First-principles data

compound & symmetry & system & functional & Einstein wavenumber ν̃_E in the stiffest direction with the remaining atoms held fixed [cm⁻¹] & second-highest vibrational wavenumber from the single-atom partial Hessian (all other atoms frozen) [cm⁻¹] & Einstein wavenumber along the softest principal axis (all other atoms fixed) [cm⁻¹] \\
\hline
alpha-quartz SiO₂ & No. 154 & fluorine dopant on an oxygen site next to a carbon dopant on a silicon site, charge +1, C1 symmetry, atom: the defect's C, with 3 O as neighbours & r2SCAN & 1314 & 1284 & 679 \\
4H-SiC & - & carbon self-interstitial next to a phosphorus dopant on a carbon site, 4H polytype, charge -1, C1 symmetry, atom: the defect's C, with 1 C and 3 Si as neighbours & r2SCAN & 1162 & 772 & 395 \\